Calculated properties

1. AlCrP2O2N4(10-1) surface (space group No. 11): r2SCAN meta-GGA surface energy per unit area 2.27 J m⁻²
2. BaCu2Zn9(211) surface (space group No. 141): r2SCAN meta-GGA surface energy per unit area 1.10 J m⁻²
3. La2Pd3Si5(021) surface (space group No. 72): r2SCAN meta-GGA surface energy per unit area 1.25 J m⁻²
4. KTlTe(102) surface (space group No. 62): r²SCAN+rVV10 surface energy per unit area 0.29 J m⁻²
5. Ca16Si14BAsN32(10-2) surface (space group No. 3): r2SCAN meta-GGA (remark: may be polar) surface energy per unit area 1.56 J m⁻²
6. Li7AlGe2P6(001) surface (space group No. 1): r2SCAN meta-GGA surface energy per unit area 0.51 J m⁻²
7. brookite titanium dioxide(021) surface (space group No. 61): r2SCAN meta-GGA surface energy per unit area 0.87 J m⁻²; vs measured: TiO2 (brookite, Pbca): mean surface energy 1 J/m² (calorimetry)
8. Sr4Re6O19(10-10) surface (space group No. 164): r2SCAN meta-GGA surface energy per unit area 0.87 J m⁻²
9. Co5Ge2B(321) surface (space group No. 140): r2SCAN meta-GGA surface energy per unit area 1.58 J m⁻²
10. CoCr(BO3)2 (space group R-3), (10-17) surface: r²SCAN+U surface energy per unit area 1.31 J m⁻²
11. Li5AgIn4Al2Te12(150) surface (space group No. 5): r2SCAN meta-GGA surface energy per unit area 0.37 J m⁻²
12. Ca3YO4 (space group I4/mmm), (105) surface: DFT (PBEsol) surface energy per unit area 1.00 J m⁻²
13. Sb3Te2(01-15) surface (space group No. 166): r²SCAN+rVV10 surface energy per unit area 0.38 J m⁻²
14. Sc4Rh3Ir(110) surface (space group No. 229): r2SCAN meta-GGA surface energy per unit area 1.88 J m⁻²
15. Na4UO5(001) surface (space group No. 87): r²SCAN+rVV10 surface energy per unit area 0.71 J m⁻²
16. ZrSnTe3 (space group R-3), (01-12) surface: r2SCAN meta-GGA surface energy per unit area 0.21 J m⁻²